DFT results

r²SCAN run on tetragonal MgNi₂Sb₂Zr (I-42d, no. 122) finished: field gradient Vzz (Mg) = -0.018 ×10²¹ V/m², field gradient's asymmetry (Mg) = 0.00, quadrupole coupling size (Mg) = 0.088 MHz, highest NQR line (Mg) = 0.026 MHz, field gradient Vzz (Zr) = 0.187 ×10²¹ V/m², field gradient's asymmetry (Zr) = 0.00